First-principles data

Calculations on Zr4BN in Imma with DFT-r2SCAN yield a resistivity rise at 300 K of 0.40 % per K, a resistivity at 77 K of 3.8 μΩ cm, a resistivity of 8nm wire along best of three axes at 300 K of 56 μΩ cm, a current weighted mean free path at 300 K of 9.1 nm, a Drude lifetime at 300 K of 22 fs and an electronic thermal conductivity by Wiedemann Franz at 300 K of 23 W/(m K).